Relaxed structures from a DFT study of Pd on In's site in In3AlAs4 (P-43m)

They can include metastable forms and reference structures, such as a clean host or a free molecule. Learned potentials proposed many of the starting structures, and made any amorphous part.

A periodic cell (Al12As48In35Pd, atomic moments summing to 0.6 μB), relaxed in r2SCAN+rVV10:
96
Lattice="5.9727 11.9455 5.9727 5.9727 5.9727 -11.9455 -5.9727 11.9455 -5.9727" pbc="T T T"
As 1.211 19.334 -16.51
In 2.892 17.962 -14.972
As 1.432 16.473 -13.376
As 4.464 19.37 -13.391
As 4.489 25.28 -13.378
In -2.966 14.937 -11.951
Al 0.033 17.932 -11.958
Al 5.912 17.946 -11.957
In 2.896 20.942 -11.968
In 3.094 8.968 -11.893
Al 0.033 11.929 -11.937
In 2.995 14.922 -11.947
Al 5.956 23.887 -11.947
As 1.479 13.332 -10.497
As 7.384 13.394 -10.513
As -1.402 16.493 -10.529
As 4.522 16.503 -10.509
As 1.421 19.352 -10.49
As 7.367 19.367 -10.541
As 4.52 22.462 -10.523
As 4.756 10.408 -10.406
In 3.104 6.049 -8.962
In 0.032 8.962 -8.956
Pd 6.202 8.958 -8.96
In 3.089 11.886 -8.957
In 0.009 14.905 -8.955
In 5.954 14.946 -8.95
In 8.923 17.93 -8.99
In 5.974 26.873 -8.969
In 8.845 11.895 -8.929
In 2.978 17.927 -8.933
In 5.976 20.919 -8.944
In 2.994 23.897 -8.939
As 4.767 7.524 -7.511
As 1.461 10.521 -7.397
As 7.179 10.523 -7.371
As -1.462 13.369 -7.385
As 4.531 13.405 -7.372
As 1.395 16.497 -7.39
As 7.396 16.501 -7.403
As 4.55 19.355 -7.384
As 1.427 22.465 -7.39
As 7.459 22.451 -7.376
As 4.573 25.311 -7.389
Al 0.034 5.995 -5.98
In 3.09 8.966 -6.032
Al 0.002 11.946 -5.976
In 8.94 14.928 -5.975
In 2.965 14.958 -5.957
Al -0.056 17.901 -5.96
Al 5.994 17.935 -5.958
In 2.977 20.902 -5.959
Al 5.939 12.019 -5.887
In -3.079 14.899 -5.943
As 1.475 7.439 -4.578
As 10.52 16.471 -4.568
As 1.405 19.323 -4.557
As -1.46 10.542 -4.549
As 4.525 10.544 -4.504
As 1.406 13.392 -4.535
As 7.407 13.411 -4.491
As -1.509 16.475 -4.532
As 4.548 16.512 -4.539
As 7.447 19.36 -4.539
As 4.56 22.453 -4.545
In -2.972 5.977 -2.996
In 2.995 5.977 -3.005
In 0.007 8.979 -3.006
In 5.959 8.967 -2.97
In 2.962 11.977 -2.963
In -0.044 14.941 -2.984
In 5.995 14.997 -2.955
In 2.979 17.929 -2.982
In -0.05 20.858 -3.012
In 2.986 23.88 -3.004
As 1.429 4.547 -1.454
As 1.425 22.405 -1.485
As -1.411 7.393 -1.43
As 4.519 7.408 -1.421
As 1.393 10.544 -1.417
As 4.553 13.406 -1.426
As 1.411 16.494 -1.437
As 7.476 16.554 -1.432
As 4.559 19.352 -1.436
Al -0.023 23.818 -0.089
Al 0.024 5.96 0.006
In 2.964 8.977 -0.002
Al 5.97 11.955 -0.003
In 2.98 14.951 -0.003
In 2.989 20.898 -0.012
As 4.532 10.527 1.419
As 7.41 13.38 1.414
As 4.564 16.506 1.408
As 1.427 19.339 1.419
In 5.971 14.93 2.968
As 4.535 13.358 4.503

A periodic cell (Al6As24In17Pd, atomic moments summing to 0.6 μB), relaxed in r2SCAN+rVV10 with forces of up to 0.11 eV/Å left:
48
Lattice="-5.9727 -5.9727 5.9727 -5.9727 5.9727 5.9727 -5.9727 0 -11.9455" pbc="T T T"
As -7.379 -1.388 -10.498
In -8.861 0.125 -8.935
As -10.432 -1.398 -7.443
As -7.366 1.638 -7.357
As -10.515 4.538 -7.35
In -8.886 -2.992 -6.051
Al -11.884 -0.097 -5.925
Al -5.989 0.083 -5.942
In -9.018 2.979 -5.858
As -10.579 -4.354 -4.609
As -13.21 -1.681 -4.478
As -7.407 -1.423 -4.549
As -10.538 1.379 -4.467
As -4.554 1.451 -4.48
Pd -11.908 -3.148 -2.975
In -14.823 -0.158 -2.976
In -3.001 -0.029 -2.977
In -11.943 3.005 -2.963
In -9.034 -0.13 -2.929
In -6.03 2.993 -2.939
As -10.658 -1.619 -1.448
As -4.54 -1.461 -1.4
As -13.327 1.372 -1.446
As -7.453 1.374 -1.423
As -10.546 4.598 -1.402
In -8.971 -2.976 0.05
Al -11.951 -0.074 0.021
Al -5.975 -0.011 0.018
In -8.976 2.987 -0.009
As -10.514 1.4 1.427
As -4.546 1.431 1.441
As -13.449 -1.378 1.508
As -7.383 -1.434 1.464
As -7.405 4.508 1.454
In -5.908 -3 2.987
In -8.949 0.002 3.017
In -15.036 0.138 3.006
In -11.95 2.973 2.988
In -5.972 2.955 3.037
As -7.407 -4.539 4.503
As -10.52 -1.43 4.571
As -13.382 1.445 4.586
As -7.383 1.372 4.631
Al -5.985 -5.919 5.956
In -8.954 -3.014 5.966
Al -11.947 -0.008 6.007
In -8.943 2.976 6.026
As -10.44 1.348 7.451

A periodic cell (Al6As24In17Pd, charge +2, net moment 1 μB), relaxed in HSE06:
48
Lattice="-5.9727 -5.9727 5.9727 -5.9727 5.9727 5.9727 -5.9727 0 -11.9455" pbc="T T T"
In -8.857 0.099 -9.022
As -7.282 1.6 -7.422
In -8.95 -2.944 -6.032
Al -11.851 -0.01 -6.001
Al -5.914 0.042 -5.953
In -8.966 3.033 -5.928
As -10.654 -4.384 -4.551
As -7.412 -1.407 -4.578
As -13.197 -1.586 -4.521
As -10.499 1.422 -4.527
As -4.558 1.468 -4.49
Pd -11.921 -2.999 -2.983
In -14.868 -0.084 -2.986
In -9.014 -0.08 -2.994
In -2.988 -0.017 -2.996
In -11.944 3.003 -2.991
In -6.029 2.994 -2.94
As -13.386 1.426 -1.451
As -10.706 -1.557 -1.435
As -16.483 -1.415 -1.412
As -4.539 -1.439 -1.437
As -7.464 1.376 -1.433
As -10.53 4.555 -1.421
In -8.962 -3.022 0.023
Al -12.036 0.009 0.039
Al -5.973 -0.009 -0.015
In -8.96 2.981 -0.002
As -7.412 -1.423 1.413
As -10.519 1.409 1.409
As -4.551 1.441 1.418
As -7.402 4.528 1.433
As -13.446 -1.373 1.505
In -5.913 -2.98 2.926
In -8.959 -0.003 2.985
In -15.033 0.104 3.032
In -11.943 2.992 2.967
In -5.974 2.979 2.997
As -7.387 -4.508 4.473
As -4.471 -1.376 4.464
As -13.368 1.447 4.543
As -10.508 -1.426 4.555
As -7.39 1.395 4.569
Al -6.032 -5.945 5.926
In -8.953 -3.031 5.937
Al -11.948 -0.007 5.982
In -8.958 2.975 5.962
As -10.451 1.372 7.399
As -7.388 4.549 7.381

A periodic cell (Al6As24In17Pd, charge +1), relaxed in HSE06:
48
Lattice="-5.9727 -5.9727 5.9727 -5.9727 5.9727 5.9727 -5.9727 0 -11.9455" pbc="T T T"
As -7.372 -1.402 -10.538
In -8.804 0.152 -8.995
As -10.41 -1.36 -7.502
As -7.261 1.648 -7.356
In -8.935 -2.963 -6.065
Al -11.851 -0.034 -6.008
Al -5.944 0.051 -5.922
In -8.976 3.017 -5.892
As -10.664 -4.365 -4.634
As -13.158 -1.631 -4.554
As -7.433 -1.42 -4.564
As -10.514 1.403 -4.512
As -4.559 1.456 -4.466
Pd -11.882 -3.043 -2.983
In -5.986 -2.984 -2.99
In -14.809 -0.142 -3.007
In -9.074 -0.138 -2.962
In -2.989 -0.029 -2.993
In -11.943 3.005 -2.989
In -6.044 2.994 -2.933
As -13.364 1.403 -1.459
As -10.74 -1.584 -1.374
As -16.462 -1.438 -1.426
As -4.539 -1.45 -1.423
As -7.483 1.355 -1.441
As -10.546 4.576 -1.412
In -8.981 -3.005 0.049
Al -5.974 -0.008 -0.007
In -8.97 2.983 -0.017
Al -12.031 -0.006 0.069
As -7.401 -1.425 1.431
As -10.523 1.421 1.421
As -4.527 1.44 1.411
As -7.403 4.516 1.429
As -13.475 -1.36 1.537
In -5.896 -2.979 2.934
In -8.958 0.004 2.993
In -15.084 0.152 3.012
In -5.963 2.966 2.99
As -7.386 -4.522 4.457
As -10.515 -1.427 4.551
As -7.385 1.398 4.576
As -13.396 1.451 4.558
Al -6.001 -5.949 5.891
In -8.933 -3.02 5.925
Al -11.949 -0.004 5.983
In -8.95 2.977 5.988
As -10.433 1.351 7.418

A periodic cell (Al6As24In17Pd, net moment 1 μB), relaxed in HSE06:
48
Lattice="-5.9727 -5.9727 5.9727 -5.9727 5.9727 5.9727 -5.9727 0 -11.9455" pbc="T T T"
In -8.826 0.063 -8.988
As -7.186 1.549 -7.519
In -9.053 -3.001 -5.977
Al -11.87 -0.007 -5.979
Al -5.988 0.008 -5.964
In -8.845 2.966 -6.011
As -10.719 -4.54 -4.585
As -7.476 -1.426 -4.553
As -10.465 1.452 -4.565
As -13.12 -1.553 -4.455
As -4.576 1.436 -4.518
Pd -11.695 -2.987 -2.986
In -6.021 -2.963 -2.974
In -14.814 -0.087 -3.014
In -2.994 -0.004 -3.005
In -11.943 2.981 -2.998
In -9.057 -0.054 -2.949
In -5.998 2.992 -2.941
As -16.422 -1.482 -1.468
As -10.753 -1.415 -1.395
As -4.548 -1.431 -1.433
As -7.438 1.388 -1.421
As -13.403 1.452 -1.416
As -10.54 4.529 -1.401
In -9.053 -2.963 -0.027
Al -5.965 -0.005 0.002
In -8.958 2.976 0.009
Al -12.005 0.078 0.09
As -7.421 -1.436 1.406
As -4.497 1.42 1.406
As -7.392 4.526 1.434
As -13.409 -1.392 1.493
As -10.518 1.459 1.479
In -5.932 -2.986 2.939
In -15.062 0.047 2.976
In -8.957 -0.014 2.999
In -5.94 2.947 2.966
As -7.377 -4.55 4.488
As -4.491 -1.379 4.47
As -13.434 1.439 4.541
As -10.485 -1.447 4.588
As -7.38 1.399 4.553
Al -5.97 5.898 5.869
In -8.845 -2.988 6.011
Al -11.959 0.002 5.967
In -8.973 2.955 5.953
As -10.468 1.368 7.403
As -7.39 4.513 7.351

A periodic cell (Al6As24In17Pd, charge -1), relaxed in HSE06:
48
Lattice="-5.9727 -5.9727 5.9727 -5.9727 5.9727 5.9727 -5.9727 0 -11.9455" pbc="T T T"
In -8.798 0.046 -8.941
As -7.145 1.451 -7.427
In -8.8 2.948 -6.014
In -9.113 -3.025 -5.933
Al -6.015 -0.068 -5.889
As -10.463 1.472 -4.575
As -10.769 -4.517 -4.513
As -7.511 -1.473 -4.499
As -13.089 -1.439 -4.527
As -4.576 1.422 -4.508
Pd -11.951 -2.982 -2.985
In -14.79 -0.058 -3.044
In -2.983 0.007 -2.987
In -11.942 2.977 -2.985
In -6.034 -2.99 -2.949
In -9.097 -0.058 -2.93
In -5.991 2.998 -2.941
As -16.376 -1.473 -1.473
As -10.804 -1.442 -1.45
As -4.555 -1.428 -1.432
As -7.432 1.387 -1.423
As -13.422 1.473 -1.397
As -10.536 4.519 -1.379
In -9.109 -2.943 -0.059
Al -5.953 0.012 0.015
In -8.947 2.969 0.013
Al -11.998 0.066 0.063
As -7.434 -1.439 1.388
As -4.451 1.429 1.418
As -7.388 4.542 1.431
As -13.404 -1.381 1.5
As -10.526 1.459 1.474
In -5.945 -2.975 2.942
In -5.905 2.985 2.947
In -15.087 0.048 2.965
In -8.956 -0.007 2.987
As -7.359 -4.554 4.507
As -4.509 -1.38 4.479
As -7.386 1.46 4.497
As -10.482 -1.436 4.587
As -13.461 1.43 4.554
Al -5.918 0.069 5.913
Al -5.922 5.905 5.895
In -8.804 -2.947 6.025
Al -11.964 0.013 5.961
In -8.969 2.971 5.955
As -10.482 1.388 7.396
As -7.377 4.515 7.354

A periodic cell (Al6As24In17Pd, charge -2, net moment 1 μB), relaxed in HSE06:
48
Lattice="-5.9727 -5.9727 5.9727 -5.9727 5.9727 5.9727 -5.9727 0 -11.9455" pbc="T T T"
In -8.84 0.038 -8.902
As -7.203 1.466 -7.448
In -8.84 2.916 -6.023
In -9.074 -3.056 -5.925
Al -6.045 -0.042 -5.927
As -10.484 1.452 -4.559
As -10.708 -4.506 -4.495
As -13.162 -1.462 -4.513
As -7.493 -1.468 -4.498
As -4.565 1.419 -4.532
In -14.811 -0.055 -3.058
Pd -11.946 -2.98 -2.988
In -2.984 0.015 -2.987
In -11.943 2.973 -2.985
In -5.984 2.997 -2.973
In -6.032 -2.984 -2.947
In -9.075 -0.057 -2.917
As -16.393 -1.466 -1.473
As -10.728 -1.464 -1.462
As -4.547 -1.427 -1.426
As -7.417 1.411 -1.431
As -13.401 1.451 -1.412
As -10.532 4.54 -1.405
In -9.079 -2.924 -0.053
Al -17.841 -0.042 -0.042
Al -11.949 0.03 0.029
Al -5.957 0.021 0.019
In -8.961 2.981 0
As -7.419 -1.438 1.41
As -4.456 1.427 1.42
As -7.395 4.544 1.428
As -13.395 -1.411 1.457
As -10.526 1.467 1.475
In -15.045 0.038 2.928
In -5.907 2.989 2.947
In -5.956 -2.975 2.974
In -8.957 0.002 2.987
As -7.374 -4.555 4.532
As -4.519 -1.408 4.518
As -7.387 1.468 4.497
As -10.497 -1.436 4.566
As -13.456 1.427 4.554
Al -5.966 0.033 5.947
In -8.835 -2.926 6.022
Al -11.96 0.021 5.958
In -8.954 2.981 5.971
As -10.497 1.413 7.404
As -7.381 4.538 7.379

A periodic cell (Al6As24In17Pd, net moment 1 μB), relaxed in HSE06:
48
Lattice="-5.9727 -5.9727 5.9727 -5.9727 5.9727 5.9727 -5.9727 0 -11.9455" pbc="T T T"
In -8.814 0.059 -8.941
As -7.191 1.444 -7.347
In -8.872 2.972 -5.969
In -9.054 -3.006 -5.933
Al -5.959 -0.068 -5.871
As -13.145 -1.405 -4.597
As -10.487 1.447 -4.55
As -13.338 4.542 -4.567
As -7.449 -1.481 -4.507
As -4.551 1.432 -4.497
As -10.723 -4.41 -4.422
Pd -12.214 -2.975 -2.993
In -9.067 -0.096 -2.967
In -14.818 -0.05 -3.029
In -2.959 0.006 -2.974
In -11.939 2.99 -2.971
In -6.005 2.992 -2.952
As -10.764 -1.559 -1.519
As -16.407 -1.415 -1.422
As -4.533 -1.436 -1.438
As -7.44 1.367 -1.445
As -13.411 1.452 -1.408
As -10.513 4.531 -1.387
In -9.054 -2.985 -0.048
Al -17.885 0.022 -0.003
Al -12.01 -0.011 0.003
Al -5.949 0.007 0
In -8.934 2.96 0.002
As -7.416 -1.447 1.378
As -10.518 1.403 1.41
As -4.465 1.44 1.428
As -7.385 4.543 1.426
As -13.424 -1.38 1.493
In -5.923 -2.974 2.934
In -8.944 -0.015 2.965
In -15.045 0.075 3.005
In -11.953 2.95 3
In -5.908 3.018 2.964
As -7.349 -4.529 4.514
As -4.492 -1.39 4.486
As -7.384 1.466 4.482
As -10.488 -1.432 4.557
As -13.4 1.426 4.564
Al -5.906 0.082 5.877
In -8.858 -2.962 5.984
Al -11.938 -0.002 5.969
In -8.939 2.984 5.96
As -10.463 1.393 7.389

A periodic cell (Al6As24In17Pd, charge +3), relaxed in HSE06:
48
Lattice="-5.9727 -5.9727 5.9727 -5.9727 5.9727 5.9727 -5.9727 0 -11.9455" pbc="T T T"
As -7.293 1.541 -7.48
In -8.967 -2.933 -5.992
Al -11.852 0.006 -5.985
Al -5.884 0.024 -5.975
In -8.947 3.041 -5.955
As -7.391 -1.403 -4.583
As -10.646 -4.412 -4.451
As -13.219 -1.552 -4.468
As -10.483 1.435 -4.538
As -4.551 1.469 -4.507
Pd -11.954 -2.982 -2.974
In -14.921 -0.032 -2.95
In -8.955 -0.028 -3.02
In -2.986 -0.01 -2.99
In -11.94 2.995 -2.987
In -5.999 2.987 -2.937
As -10.667 -1.544 -1.504
As -16.5 -1.396 -1.382
As -4.54 -1.435 -1.445
As -13.4 1.443 -1.433
As -7.44 1.391 -1.422
As -10.509 4.524 -1.418
In -8.948 -3.045 -0.004
Al -12.035 0.009 0.012
Al -5.974 -0.014 -0.014
Al -0.092 0.027 0.004
In -8.941 2.973 0.022
As -7.42 -1.433 1.399
As -10.507 1.387 1.399
As -4.575 1.435 1.439
As -7.397 4.536 1.448
As -13.41 -1.394 1.483
In -5.936 -2.995 2.928
In -2.94 0.038 2.912
In -8.954 -0.021 2.985
In -11.923 2.986 2.95
In -5.984 2.988 3.02
In -14.977 0.047 3.062
As -7.392 -4.503 4.504
As -4.51 -1.403 4.494
As -13.335 1.438 4.534
As -10.494 -1.429 4.569
As -7.395 1.386 4.571
In -8.969 2.968 5.943
In -8.968 -3.044 5.97
Al -11.943 -0.015 5.989
As -10.466 1.384 7.39
As -7.407 4.519 7.392

A periodic cell (Al6As24In17Pd, charge -3), relaxed in HSE06 with forces of up to 0.12 eV/Å left:
48
Lattice="-5.9727 -5.9727 5.9727 -5.9727 5.9727 5.9727 -5.9727 0 -11.9455" pbc="T T T"
In -8.894 0.019 -8.87
As -7.239 1.501 -7.52
As -10.519 -1.436 -7.388
In -8.881 2.873 -6.051
Al -6.073 -0.015 -5.99
In -9.057 -3.096 -5.916
As -10.516 1.42 -4.562
As -4.565 1.403 -4.569
As -13.235 -1.521 -4.473
As -7.481 -1.457 -4.532
As -10.695 -4.475 -4.447
Pd -11.947 -2.965 -2.996
In -6.035 -2.982 -2.973
In -2.998 0.004 -2.998
In -11.955 2.958 -2.995
In -9.059 -0.061 -2.922
As -16.431 -1.457 -1.457
As -10.677 -1.515 -1.512
As -4.562 -1.431 -1.428
As -13.396 1.421 -1.43
As -7.404 1.421 -1.446
As -10.538 4.545 -1.433
In -9.053 -2.922 -0.064
Al -17.842 -0.018 0.001
Al -11.919 -0.021 -0.033
Al -5.972 0.02 0.02
In -8.975 2.979 -0.024
As -13.393 -1.44 1.396
As -7.417 -1.438 1.423
As -4.486 1.416 1.425
As -10.541 1.452 1.444
As -7.403 4.539 1.41
In -15.018 0.017 2.88
In -11.959 -2.982 2.953
In -5.981 -2.984 3.003
In -8.969 0.012 2.978
In -5.929 2.989 2.956
As -7.403 -4.574 4.549
As -10.524 -1.436 4.536
As -13.452 1.416 4.528
As -7.395 1.451 4.512
Al -11.968 0.021 5.937
In -8.885 -2.922 6.014
Al -6.024 -0.024 5.992
In -8.963 2.978 5.975
As -10.535 1.422 7.4
As -7.403 4.541 7.391
In -8.882 -0.06 8.874

A periodic cell (Al6As24In17Pd, charge -1, net moment 2 μB), relaxed in HSE06:
48
Lattice="-5.9727 -5.9727 5.9727 -5.9727 5.9727 5.9727 -5.9727 0 -11.9455" pbc="T T T"
In -8.86 0.076 -8.947
As -7.268 1.577 -7.483
As -10.464 -1.395 -7.437
In -8.999 -3.023 -5.979
Al -6.011 0.042 -5.98
In -8.913 2.954 -5.983
Al -11.925 -0.045 -5.949
As -10.652 -4.489 -4.576
As -7.456 -1.417 -4.551
As -13.217 -1.578 -4.47
As -10.5 1.423 -4.539
As -4.56 1.436 -4.524
Pd -11.796 -2.994 -2.98
In -6.014 -2.959 -2.975
In -14.835 -0.088 -3.023
In -2.992 -0.002 -2.995
In -11.943 2.986 -2.991
In -6.005 2.992 -2.97
In -9.058 -0.08 -2.932
As -16.449 -1.464 -1.457
As -10.678 -1.474 -1.39
As -4.543 -1.431 -1.422
As -13.377 1.427 -1.434
As -7.44 1.402 -1.437
As -10.536 4.563 -1.422
In -9.015 -2.949 -0.004
Al -5.974 0.008 0.006
In -8.972 2.99 -0.009
Al -11.963 0.024 0.051
As -7.402 -1.431 1.434
As -4.509 1.427 1.412
As -7.4 4.531 1.429
As -13.418 -1.403 1.471
As -10.523 1.463 1.467
In -15.036 0.073 2.946
In -5.933 -2.979 2.975
In -8.96 0.004 2.995
In -5.949 2.962 2.975
As -7.391 -4.543 4.508
As -13.425 1.444 4.544
As -10.511 -1.435 4.557
As -7.385 1.412 4.558
In -8.898 -2.969 5.987
Al -11.957 0.015 5.965
In -8.954 2.975 5.981
As -10.479 1.392 7.416
As -7.388 4.549 7.383
Al -11.917 -0.02 11.888

A periodic cell (Al6As24In17Pd, charge +1, net moment 2 μB), relaxed in HSE06:
48
Lattice="-5.9727 -5.9727 5.9727 -5.9727 5.9727 5.9727 -5.9727 0 -11.9455" pbc="T T T"
In -8.862 0.038 -8.988
As -7.24 1.497 -7.453
In -9.029 -2.978 -5.965
Al -11.873 0.03 -6
In -8.885 2.996 -5.982
Al -5.951 -0.015 -5.938
As -10.477 1.453 -4.554
As -10.679 -4.469 -4.483
As -13.177 -1.487 -4.491
As -7.443 -1.435 -4.545
As -4.562 1.442 -4.51
Pd -11.95 -2.984 -2.983
In -5.991 -2.991 -2.987
In -14.866 -0.041 -2.995
In -9.016 -0.04 -2.978
In -2.984 0 -2.987
In -11.942 2.99 -2.986
In -5.993 2.992 -2.941
As -10.713 -1.488 -1.483
As -16.445 -1.431 -1.424
As -4.549 -1.431 -1.439
As -7.435 1.394 -1.422
As -13.407 1.456 -1.417
As -10.523 4.524 -1.397
In -9.025 -2.995 -0.028
Al -12.015 0.029 0.028
Al -5.965 -0.001 -0.001
In -8.948 2.971 0.021
As -7.425 -1.436 1.395
As -10.521 1.414 1.433
As -4.514 1.432 1.427
As -7.394 4.538 1.44
As -13.404 -1.391 1.487
In -5.942 -2.984 2.939
In -15.022 0.04 3.015
In -8.956 -0.015 2.986
In -5.946 2.984 2.986
As -7.376 -4.531 4.51
As -4.512 -1.392 4.49
As -13.397 1.433 4.547
As -7.388 1.415 4.538
As -10.491 -1.432 4.578
In -8.966 2.97 5.946
Al -5.991 5.96 5.942
In -8.889 -2.995 5.995
Al -11.952 -0.002 5.978
As -10.476 1.392 7.392
As -7.391 4.521 7.37

A periodic cell (Al6As24In17Pd, net moment 3 μB), relaxed in HSE06 with forces of up to 0.11 eV/Å left:
48
Lattice="-5.9727 -5.9727 5.9727 -5.9727 5.9727 5.9727 -5.9727 0 -11.9455" pbc="T T T"
In -8.919 0.025 -8.957
As -7.311 1.51 -7.485
As -10.501 -1.415 -7.412
In -8.988 -2.996 -5.954
Al -5.961 0.025 -5.994
In -8.924 2.976 -5.994
Al -11.955 -5.944 -5.948
Al -11.925 -0.02 -5.949
As -7.408 -1.414 -4.567
As -10.61 -4.451 -4.454
As -13.274 -1.515 -4.464
As -10.498 1.434 -4.547
As -4.543 1.44 -4.537
Pd -11.948 -2.982 -2.981
In -14.898 -0.034 -2.991
In -8.986 -0.034 -2.984
In -2.985 0.001 -2.987
In -11.941 2.988 -2.986
In -5.98 2.991 -2.977
As -10.613 -1.512 -1.51
As -16.478 -1.409 -1.402
As -4.546 -1.433 -1.436
As -13.387 1.436 -1.425
As -7.415 1.411 -1.436
As -10.509 4.541 -1.423
In -8.986 -2.983 -0.032
Al -11.962 -0.019 -0.024
Al -5.97 0.003 0.002
In -8.951 2.978 0.003
As -13.389 -1.413 1.44
As -7.412 -1.434 1.412
As -10.515 1.41 1.415
As -4.537 1.432 1.437
As -7.396 4.538 1.439
In -5.96 -2.984 2.974
In -14.969 0.03 2.982
In -8.957 -0.006 2.986
In -11.951 2.987 2.966
In -5.959 2.99 3.008
As -7.398 -4.532 4.535
As -13.374 1.431 4.537
As -10.504 -1.432 4.56
As -7.394 1.41 4.557
In -8.928 -2.982 6.001
Al -11.947 0.003 5.975
In -8.96 2.978 5.966
As -10.496 1.412 7.406
As -7.403 4.538 7.397

A periodic cell (Al6As24In17Pd, charge +2, net moment 1 μB), relaxed in DD-RSH-CAM:
48
Lattice="-5.9727 -5.9727 5.9727 -5.9727 5.9727 5.9727 -5.9727 0 -11.9455" pbc="T T T"
In -8.852 0.106 -9.019
As -7.272 1.604 -7.42
In -8.952 -2.947 -6.03
Al -11.849 -0.013 -5.999
Al -5.914 0.045 -5.955
In -8.963 3.031 -5.929
As -10.665 -4.382 -4.554
As -7.409 -1.403 -4.583
As -13.185 -1.589 -4.522
As -10.5 1.418 -4.529
As -4.561 1.468 -4.492
Pd -11.92 -2.998 -2.982
In -14.862 -0.092 -2.989
In -9.02 -0.089 -2.991
In -2.988 -0.015 -2.996
In -11.944 3.002 -2.991
In -6.031 2.995 -2.939
As -10.718 -1.558 -1.432
As -16.485 -1.411 -1.407
As -4.542 -1.437 -1.435
As -13.385 1.423 -1.45
As -7.464 1.369 -1.433
As -10.532 4.559 -1.419
In -8.965 -3.019 0.018
Al -12.039 0.008 0.039
Al -5.973 -0.008 -0.016
In -8.96 2.981 -0.004
As -7.41 -1.42 1.409
As -10.522 1.406 1.404
As -4.554 1.438 1.416
As -7.399 4.53 1.431
As -13.447 -1.369 1.505
In -5.911 -2.979 2.924
In -8.959 -0.003 2.985
In -15.039 0.112 3.028
In -11.944 2.992 2.964
In -5.974 2.979 3
As -7.383 -4.509 4.475
As -4.471 -1.372 4.465
As -13.366 1.444 4.545
As -10.511 -1.423 4.559
As -7.386 1.39 4.574
Al -6.032 -5.944 5.927
In -8.95 -3.029 5.941
Al -11.949 -0.006 5.982
In -8.958 2.975 5.964
As -10.451 1.365 7.398
As -7.385 4.553 7.379

A periodic cell (Al6As24In17Pd, charge +1), relaxed in DD-RSH-CAM:
48
Lattice="-5.9727 -5.9727 5.9727 -5.9727 5.9727 5.9727 -5.9727 0 -11.9455" pbc="T T T"
As -7.369 -1.398 -10.54
In -8.798 0.159 -8.992
As -10.409 -1.355 -7.502
As -7.253 1.653 -7.352
In -8.936 -2.965 -6.066
Al -11.85 -0.036 -6.007
Al -5.944 0.053 -5.924
In -8.975 3.015 -5.891
As -10.673 -4.36 -4.64
As -13.145 -1.635 -4.555
As -7.431 -1.416 -4.569
As -10.516 1.399 -4.513
As -4.562 1.456 -4.469
Pd -11.88 -3.044 -2.982
In -5.987 -2.984 -2.991
In -14.803 -0.151 -3.01
In -9.08 -0.147 -2.959
In -2.989 -0.029 -2.993
In -11.943 3.005 -2.989
In -6.047 2.994 -2.932
As -13.361 1.399 -1.458
As -10.752 -1.586 -1.371
As -16.464 -1.435 -1.423
As -4.543 -1.448 -1.42
As -7.483 1.347 -1.441
As -10.548 4.581 -1.411
In -8.984 -3.003 0.045
Al -5.974 -0.008 -0.008
In -8.97 2.983 -0.02
Al -12.033 -0.007 0.07
As -7.399 -1.422 1.428
As -10.526 1.418 1.417
As -4.53 1.437 1.409
As -7.4 4.517 1.426
As -13.477 -1.355 1.538
In -5.893 -2.979 2.933
In -8.958 0.005 2.993
In -15.091 0.16 3.008
In -5.963 2.965 2.992
As -7.383 -4.522 4.459
As -10.518 -1.425 4.555
As -13.394 1.448 4.56
As -7.382 1.394 4.582
Al -6.001 -5.947 5.891
In -8.931 -3.018 5.929
Al -11.95 -0.003 5.983
In -8.95 2.977 5.99
As -10.432 1.344 7.418

A periodic cell (Al6As24In17Pd, net moment 1 μB), relaxed in DD-RSH-CAM:
48
Lattice="-5.9727 -5.9727 5.9727 -5.9727 5.9727 5.9727 -5.9727 0 -11.9455" pbc="T T T"
In -8.827 0.067 -8.983
As -7.174 1.554 -7.523
In -9.056 -3.005 -5.967
Al -11.867 -0.01 -5.975
Al -5.986 0.01 -5.97
In -8.842 2.967 -6.018
As -10.737 -4.549 -4.596
As -7.474 -1.419 -4.558
As -10.46 1.452 -4.568
As -13.107 -1.56 -4.452
As -4.577 1.437 -4.523
Pd -11.669 -2.985 -2.985
In -6.027 -2.961 -2.973
In -14.808 -0.089 -3.015
In -2.996 -0.002 -3.003
In -11.941 2.979 -2.999
In -9.063 -0.063 -2.948
In -5.997 2.991 -2.94
As -16.422 -1.482 -1.473
As -10.77 -1.404 -1.383
As -4.55 -1.433 -1.431
As -7.44 1.383 -1.426
As -13.404 1.454 -1.414
As -10.537 4.533 -1.407
In -9.06 -2.959 -0.035
Al -5.967 -0.005 0
In -8.959 2.976 0.006
Al -12.011 0.089 0.099
As -7.421 -1.44 1.4
As -4.498 1.417 1.405
As -7.393 4.528 1.434
As -13.411 -1.393 1.492
As -10.517 1.463 1.485
In -5.931 -2.985 2.94
In -8.955 -0.018 2.998
In -15.064 0.056 2.969
In -5.942 2.946 2.966
As -7.377 -4.547 4.492
As -4.489 -1.382 4.477
As -13.435 1.436 4.544
As -10.484 -1.447 4.591
As -7.377 1.395 4.557
Al -5.977 5.89 5.863
In -8.843 -2.987 6.017
Al -11.96 0.001 5.968
In -8.971 2.953 5.957
As -10.468 1.363 7.405
As -7.391 4.516 7.356
